Simulation summary

When the initial uptake of MoCl5 after the inhibitor 3-hexyne (100 Pa; a full layer wherever it stays) on bare Mo(110) as against amorphous Ta2O5 with 4.7 × 10¹⁴ OH/cm² (precursor partial pressure 10 Pa) is calculated with transition-state theory on rev-vdW-DF2//r2SCAN+rVV10 (no better than guessing on published processes) (remark: this method missed its lab check on sticking probabilities; first steps on ideal surfaces, not a film's selectivity; one patch of a glass that a learned potential made; the limits are for a further step that takes 1 s or no time; the slab has a lower form; this approach missed its lab check on selectivity; uptake on Mo(110) is rough; uptake on Ta2O5 may be too high), the lower limit of the common logarithm of the Mo(110)-to-Ta2O5 uptake-rate ratio at 250 °C is -3.0, the lower limit of the common logarithm of the Mo(110)-to-Ta2O5 uptake-rate ratio at 400 °C is -6.3, the lower limit of the common logarithm of the Mo(110)-to-Ta2O5 uptake-rate ratio at 550 °C is -8.5, the upper end of the range of log10(rate on Mo(110) / rate on Ta2O5) for uptake at 250 °C is -0.1, the upper end of the range of log10(rate on Mo(110) / rate on Ta2O5) for uptake at 400 °C is -0.8 and the upper end of the range of log10(rate on Mo(110) / rate on Ta2O5) for uptake at 550 °C is -1.4.